First-principles data

At the r2SCAN+rVV10 level, C10H20Cl2N2O2Si2 in P2_1/c, #14 shows a volume of 9.6 Å³/atom.